DFT results

- Ti2MnRh2CoAl2 [#115], Ni_Co, 1 out of 4: LAK (remark: doubtful: it includes the strain energy of another functional's geometry) ΔE_sub -0.25 eV
- LiSr2CuO4 (lithium strontium copper oxide) [#123], Mg_Li, 1 out of 4: MGGAC (remark: doubtful) cell spin magnetic moment 0.051 Bohr magnetons, largest single-site spin moment (m_max) 0.026 Bohr magnetons
- Y-Cu-Zn-Ga compound Y4Cu2ZnGa [#166], Zn_Y^0 (next to 4 Cu, 3 Ga and 1 Zn), supercell size: 32 atoms: HSE06 density of states within about 0.4 eV of the Fermi energy 0.513 states/eV per atom
- Hf-Mo-Pd compound Hf2MoPd [#225], Hf_Mo^0, supercell size: 32 atoms: r2SCAN+SOC density of states within about 0.4 eV of the Fermi energy 0.596 states/eV per atom
- Ru-Pt-Ga compound Ru3PtGa4 [#166], Cd_Ga (14-fold site), 1 out of 16: GAM density of states within about 0.4 eV of the Fermi energy 0.496 states/eV per atom
- TlTaSe3 (thallium tantalum selenide) [#62], (010) facet, slab thickness = 7.2 Å: r2SCAN electron affinity (EA) 4.01 eV
- Sc-Nb-Pt compound Sc2NbPt9 [#123], Hf_Sc, 1 out of 4: TM density of states within about 0.4 eV of the Fermi energy 0.327 states/eV per atom
- α-stannous oxide: OFR2 density of states within about 0.4 eV of the Fermi energy 0.050 states/eV per atom
- Ti4WGe3 (titanium tungsten germanide) [#140], (101) facet, slab thickness = 4.5 Å: PBEsol WF 4.10 eV
- SrNiCuSi (strontium nickel copper silicide) [#187]: PBEsol C33 119.0 GPa, C44 17.77 GPa, Poisson's ratio νH in the Hill approximation 0.284, longitudinal sound speed in the polycrystalline material 4.947 km/s, transverse wave speed cT in a polycrystalline solid 2.715 km/s, θD from elastic constants 340.7 K
- (100)-oriented MgCdSSe surface [#31], slab thickness = 4.2 Å: MGGAC electron affinity (EA) 3.08 eV
- Co-Cu-Al compound CoCu2Al4 [#12], Ni_Cu, 1 out of 10: HSE06 ΔE_sub -0.79 eV